1. a-S73Se16Sb11: r2SCAN with HSE06's shift theoretical Tauc gap 2.082 eV, n (λ = 1550 nm) 2.284